Calculated properties

Q: What does r²SCAN+rVV10 give for NF₃(ads) on clean W(110) (coverage 0.88 per nm², intact) (remark: at best metastable, as a reacted form is lower in r2SCAN+rVV10)?
A: The length of the shortest adsorbate-to-surface N-W bond is 2.31 Å and the largest F-N bond length change upon adsorption is 0.016 Å.